{"formula": "rhombohedral BaBiO3", "sg": "R-3", "case": "Cl on O's site, in the growth that favours it most", "xc": "r2SCAN with HSE06 band edges", "remark": "further charges may be stable", "formation energy with Fermi level at valence band top (charge -1) [eV]": 3.34}
{"formula": "ordered Mg0.25Cd0.75S", "sg": "P-43m, #215", "case": "cadmium self-interstitial (Cd_{i}), defect formation energy minimized over growth conditions", "xc": "r2SCAN+rVV10 with HSE06 band edges", "remark": "further charges may be stable", "formation energy with Fermi level at valence band top (charge +2) [eV]": -2.06, "formation energy with Fermi level at valence band top (charge +1) [eV]": 0.47}
{"formula": "La3BO3N2", "sg": "Pnma, #62", "case": "fluorine substitutional on oxygen (FO), growth environment most conducive to this defect, lattice site 4c (0.47, 0.25, 0.11)", "xc": "r2SCAN with HSE06 band edges", "remark": "further charges may be stable", "formation energy with Fermi level at valence band top (charge 0) [eV]": 0.16}
{"formula": "ordered Sn0.875Ge0.125O2", "sg": "Immm, #71", "case": "chlorine substitutional on oxygen (ClO), 8l site at (0, 0.19, 0.38), under the defect's most favorable growth conditions", "xc": "r2SCAN with HSE06 band edges", "remark": "further charges may be stable", "formation energy with Fermi level at valence band top (charge +1) [eV]": -0.38}
{"formula": "Aurivillius-phase W2Bi2O9", "sg": "Pbcn, #60", "case": "lead substitutional on bismuth (PbBi), defect formation energy minimized over growth conditions", "xc": "r2SCAN with HSE06 band edges", "formation energy with Fermi level at valence band top (charge +1) [eV]": 0.28}
{"formula": "ZnSO4", "sg": "Pnma", "case": "interstitial O, in the growth that favours it most", "xc": "r2SCAN with HSE06 band edges", "remark": "By its imaginary polar vibration the perfect crystal would distort at 0 K, and these numbers are for the undistorted form", "formation energy with Fermi level at valence band top (charge +2) [eV]": 0.85}
{"formula": "CaC2O4", "sg": "Pmna, #53", "case": "chlorine substitutional on oxygen (ClO), Wyckoff site 4h, x = 0, y = 0.47, z = 0.18, growth conditions giving the lowest defect formation energy", "xc": "r2SCAN with HSE06 band edges", "formation energy with Fermi level at valence band top (charge +1) [eV]": -0.54}
{"formula": "Te2O3F2", "sg": "P-1, #2", "case": "niobium substitutional on tellurium (NbTe), 2i site at (0.12, 0.4, 0.22), under the growth conditions most favorable for the defect", "xc": "r2SCAN+rVV10 with HSE06 band edges", "formation energy with Fermi level at valence band top (charge +1) [eV]": -1.19, "formation energy with Fermi level at valence band top (charge -1) [eV]": 5.10}